Simulation summary

compound  space group  theory  computed band gap Eg [eV]
tetragonal PtZnGe₄N₄  P4₂/mcm  HSE06 hybrid DFT  2.5